We ran HISS on Cl_O in low-density a-InGaZnO4 (5.53 g/cm³) (oxygen site, original nearest neighbors: Ga 1.85 Å, Zn 1.93 Å, In 2.14 Å) (remark: a learned potential made the glass; not checked against measurements; one site in one model; the ion has left its site, so it's more like an interstitial near a neutral vacancy; includes a lasting rearrangement of the glass) and found that its (+/-) level's depth below the conduction band minimum is 0.04 eV.